N incorporated on the Te sublattice (NTe) in BiSbTe3 [P2/m, no. 10] (ordered alloy, 2n, first shell of 1 Sb plus 2 Bi averaging 3.04 Å) was studied in r2SCAN+rVV10, where its d_min(N–Sb), q = -1 equals 2.08 Å and its off-center distance of the N dopant, charge state -1 equals 0.98 Å.